Computed values

| compound | symmetry | case | functional | remark | result |
|---|---|---|---|---|---|
| CdCsN3O6 | R3 | S_N, dopant: S, 16.7% | HLE16 | - | net magnetic moment of the simulation cell (spin only) 0.998 μ_B; highest spin magnetic moment among all atomic sites 0.316 μ_B |
| tantalum tin selenide Ta2SnSe4 | Imm2 | (100) face, 5.1 Å thick film | vdW-DF2 | doubtful: it includes the strain energy of another functional's geometry | γ_surf 0.44 J m⁻² |
| ZnPbSeTe | P3m1 | two-dimensional structure, 1L | HSE06+D3 | - | electron effective mass m* 0.23 m_e |
| Cd2ZnSeTe2 | I-4m2 | - | r2SCAN meta-GGA | - | unit-cell parameter a 4.426 Å; c-axis length 18.87 Å |
| rhodium cobalt selenide Rh2CoSe6 | C2/m | (110) face, 10.7 Å thick film | r2SCAN meta-GGA | - | computed electronic band gap 0.00 eV |
| K3BAs2 | C2/c | (110) face, 12.6 Å thick film | HISS | - | computed minimum direct energy gap 2.102 eV |
| aluminum selenide Al2Se5 | C2/m | two-dimensional structure, 2-layer stack | N12-SX | - | E_vac − E_VBM 5.80 eV |
| IrPS3Se | C2/m | two-dimensional structure, 2-layer stack | rev-vdW-DF2 | - | E_vac − E_VBM 5.76 eV |